Calculated properties

tetragonal IrBa₂H₅ in #107 | SOGGA | orientationally averaged effective hole mass (harmonic average) 1.249 m_0 | Voigt–Reuss–Hill shear modulus 18.32 GPa | VRH-averaged elastic modulus E 47.59 GPa | elastic stiffness c11 58.19 GPa | elastic stiffness c12 31.27 GPa
hexagonal AgCuSr₂P₂ in #187 | DFT-r2SCAN (remark: doubtful: the gap is so narrow that the bands may be inverted) | orientationally averaged effective hole mass (harmonic average) 0.139 m_0
tetragonal In₃AgP₂Se₂ in #115 | DFT-r2SCAN | orientationally averaged effective hole mass (harmonic average) 0.171 m_0
monoclinic CaSbO₂Cl in #11 | PBEsol+D3(BJ) | orientationally averaged effective hole mass (harmonic average) 1.064 m_0
tetragonal AgCsC₂ in #123 | HLE16 (remark: doubtful) | orientationally averaged effective hole mass (harmonic average) 1.532 m_0
orthorhombic Sr₂Ba₂O₃ in #35 | DFT (LDA) (remark: doubtful: the gap is so narrow that the bands may be inverted) | orientationally averaged effective hole mass (harmonic average) 0.721 m_0
Mg2ScAl3O8 in R-3m | DFT-r2SCAN (remark: doubtful) | orientationally averaged effective hole mass (harmonic average) 1.848 m_0
MgHgZnSe3 in P3m1 | r2SCAN+D4 | orientationally averaged effective hole mass (harmonic average) 0.255 m_0